DFT results

According to PBE0@PBE, Mg2SnSiN4 in C2 (+2.4% biaxial strain in the (001) plane) has a computed min. direct gap of 3.905 eV.